Ag3 Na2 O4 in C2/m, No. 12 by DFT (r2SCAN) -> magnetic moment 0.00 μB/atom
CaHg2Al2 in I4/mmm by DFT (r2SCAN) -> formation energy -0.32 eV/atom
C2 Ca1 N2 Pt1 in C2/m, No. 12 by DFT (r2SCAN) -> density 4.64 g/cm³, energy above competing phases 230 meV/atom, cohesive energy 5.88 eV/atom
Cr2 O1 Se2 in I4/mmm, No. 139 by r2SCAN+rVV10 -> largest atomic moment 2.32 μB, magnetisation 0.00 T, lead of parallel spins over the best other order -265 meV per magnetic atom